{"formula": "AlSe", "sg": "P-6m2", "case": "for T = 600 K", "xc": "r2SCAN+rVV10", "phonon thermal conductivity in the a direction inside one 100 nm grain [W/(m·K)]": 9.8, "lattice thermal conductivity along the b axis within a single 100 nm grain [W/(m·K)]": 9.8, "lattice thermal conductivity κ_L of an individual 100 nm crystallite along the c axis [W/(m·K)]": 0.56}
{"formula": "Ag2SiTe3", "sg": "Cc", "xc": "r2SCAN + spin-orbit coupling", "remark": "The undoped crystal's own electrons and holes change the coefficient by 10 μV/K or more up to 10¹⁸ per cm³ at 600 K and up to 10¹⁹ at 900 K, and the second set's often at heavier doping and lower temperature too. Those values hang on the gap, and on giving electrons and holes the same relaxation time. r2SCAN usually makes a gap too narrow. HSE06 gives these bands a gap of 0.94 eV", "largest principal value of the undoped σ/τ tensor at room temperature [×10¹⁸ per Ω m s]": 1.9e-05, "largest principal value of the undoped σ/τ tensor at 600 K [×10¹⁸ per Ω m s]": 0.015, "largest principal value of the undoped σ/τ tensor at 900 K [×10¹⁸ per Ω m s]": 0.20, "σ_2/τ (undoped, 300 K) [×10¹⁸ per Ω m s]": 8.9e-06, "σ_2/τ (undoped, 600 K) [×10¹⁸ per Ω m s]": 0.0075, "σ_2/τ (undoped, 900 K) [×10¹⁸ per Ω m s]": 0.094}
{"formula": "Hf4CN3", "sg": "R-3m", "xc": "r2SCAN meta-GGA", "root-mean-square displacement of Hf along one axis at 298 K [Å]": 0.052, "root-mean-square displacement of C along one axis at 298 K [Å]": 0.057, "root-mean-square displacement of N along one axis at 298 K [Å]": 0.061}
{"formula": "NdAsO4", "sg": "I41/a", "case": "at 300 K", "xc": "r2SCAN meta-GGA", "percentage ratio of third-order to harmonic forces under classical thermal sampling": 14, "four-phonon scattering as a percentage of all scattering of heat-carrying phonons": 3, "coherences' conductivity κ_C as a percentage of total lattice thermal conductivity": 3}